When Ge3Si3N8 (space group R3, rhombohedral) is calculated with MACE-MPA-0 (machine-learned potential), the energy of formation is -0.5 eV/atom. When CoCuAl2 (space group Fm-3m, cubic) is calculated with MACE-MPA-0 (machine-learned potential), the energy of formation is -0.4 eV/atom. When W2MoO9 (space group P-3m1, trigonal) is calculated with PBE (remark: doubtful: it includes the strain energy of another functional's geometry), the energy of formation is -2.1 eV/atom. When cubic BaSnO3 (started as Pmmm) is calculated with PBE, the energy of formation is -2.2 eV/atom.